Simulation summary

We ran PET-OMAD-S (machine-learned potential) on Sn substituting for Al in ScAlN2 [R-3m] (1 in 7) and found that its substitution energy is 3.8 eV.
We ran DFT (r2SCAN) on the point defect Cd_{Ga} (site 3 of 3) in triclinic Ga₃AlAs₂P₂ [P1, #1] (site fraction 1/12) and found that its substitution energy is 1.5 eV.
We ran PET-OMat-S (machine-learned potential) on the point defect Sb_{Sn} in trigonal ordered Sn₀.₂₅Si₀.₂₅Ge₀.₅ [P3m1, #156] (site fraction 1/9) and found that its substitution energy is 0.3 eV.
We ran PET-OMAD-S (machine-learned potential) on the point defect Zr_{Ti} (site 2 of 2) in rhombohedral tungsten titanium carbide (WTi₃C₄) [R-3m, #166] (site fraction 1/12) and found that its substitution energy is 0.5 eV.
We ran DFT (LDA) on Cl substituting for O in Si2N2O [Cmc21] (1 in 6) (remark: doubtful: it includes the strain energy of another functional's geometry) and found that its substitution energy is 6.5 eV.
We ran MACE-MPA-0 (machine-learned potential) on the point defect Hg_{In} in orthorhombic ordered Sc₀.₇₅In₀.₂₅N [Cmmm, #65] (site fraction 1/4) and found that its substitution energy is 2.5 eV.
When Cu substituting for Ni in Hf2PtNiGe2 [P-4m2] (1 in 4) is calculated with DFT (PBEsol) (remark: doubtful: it includes the strain energy of another functional's geometry), the substitution energy is 1.5 eV.
We ran DFT (r2SCAN) on the point defect In_{Ti} in orthorhombic barium strontium titanium oxide (BaSrTi₂O₆) [Amm2, #38] (site fraction 1/6) and found that its substitution energy is 7.1 eV.
We ran SevenNet-0 (machine-learned potential) on P substituting for O (next to 2 Ir and 1 Ru) in RuIrO4 [Cmmm] (under -1.5% of biaxial strain in the (100) plane ({110} on the underlying tetragonal axes), 1 in 16) and found that its substitution energy is 3.2 eV.
When the point defect Al_{Si} (next to 2 Si, 4 Ti and 2 Zr) in orthorhombic ordered Zr₀.₂₅Ti₀.₇₅Si₂ [Amm2, #38] (site fraction 1/24) is calculated with PET-OMat-S (machine-learned potential), the substitution energy is 0.3 eV.
We ran MACE-MPA-0 (machine-learned potential) on S substituting for N (next to 3 Si) in Zr3Si3N8 [R3] (1 in 16) and found that its substitution energy is 0.4 eV.
When the point defect Se_{As} in CuAu-I ordered In₀.₅Ga₀.₅As (site fraction 1/16) is calculated with DFT (PBE), the substitution energy is 0.0 eV.
We ran PBE+D3(BJ) on the point defect Cl_{Se} (site 2 of 2) in trigonal SnPt₃S₆Se₂ [P3m1, #156] (site fraction 1/6) and found that its substitution energy is 0.6 eV.
We ran DFT (r2SCAN) on C substituting for N in NaBa3N [P63/mmc] (1 in 6) and found that its substitution energy is 2.8 eV.
When the point defect La_{Ba} in monoclinic ordered Ba₀.₅Sr₀.₅Si₂ [P2/m, #10] (site fraction 1/4) is calculated with DFT (r2SCAN) (remark: doubtful: it includes the strain energy of another functional's geometry), the substitution energy is -0.4 eV.
When F substituting for O (next to 1 Hf and 1 Pb) in Ba2PbHfO6 [P4/mmm] (1 in 24) is calculated with DFT (PBE), the substitution energy is -1.3 eV.
We ran r2SCAN+D3(BJ)-ATM on Zn substituting for Ga in Sc2GaAlO6 [R3] (1 in 4) (remark: doubtful: it includes the strain energy of another functional's geometry) and found that its substitution energy is 3.2 eV.
We ran DFT (LDA) on As substituting for N in Ga3NP2 [P3m1] (1 in 4) and found that its substitution energy is -0.5 eV.
When the point defect Hf_{Ti} in trigonal titanium tantalum niobium carbide (TiTaNbC₃) [P3m1, #156] (site fraction 1/4) is calculated with RPBE (remark: doubtful: it includes the strain energy of another functional's geometry), the substitution energy is 0.0 eV.
We ran DFT (r2SCAN) on the point defect C_{N} in monoclinic Li₄NH [C2/c, #15] (site fraction 1/4) and found that its substitution energy is 3.8 eV.
When the point defect Sb_{Mo} (site 2 of 2) in trigonal titanium molybdenum niobium sulfide (TiMo₂NbS₈) [P3m1, #156] (site fraction 1/6) is calculated with SCAN (remark: doubtful: it includes the strain energy of another functional's geometry), the substitution energy is 4.8 eV.
When the point defect Sc_{Ti} in hexagonal TiB₂ (site fraction 1/8) is calculated with DFT (PBEsol), the substitution energy is 0.7 eV.
We ran DFT (PBE) on Ga substituting for Si in MnP-type IrSi [Pnma] (1 in 16) and found that its substitution energy is 0.8 eV.
When Pb substituting for Na in NaPd3O4 [Pm-3n] (1 in 4) is calculated with PET-OMAD-S (machine-learned potential), the substitution energy is 1.1 eV.